Task: estimate the r2SCAN result for a neutral oxygen vacancy defect (VO) in Sc4Pb3O12 in R3 (oxygen chemical potential at its upper limit).
Answer: ΔE_f 1.8 eV

Q: What does r2SCAN give for a neutral nitrogen vacancy defect (VN) in Nb3Ti13N16 in Pm-3m (nitrogen chemical potential at its upper limit)?
A: The ΔE_f is 0.6 eV.

Task: estimate the r2SCAN+rVV10 result for a neutral antimony vacancy defect (VSb) in Ag2Y5Sb in I4/mcm (antimony chemical potential at its upper limit).
Answer: ΔE_f 4.5 eV

Q: What does r2SCAN+rVV10 give for a neutral copper vacancy defect (VCu) in CuPdSc2 in Fm-3m (copper chemical potential at its upper limit)?
A: The ΔE_f is 0.9 eV.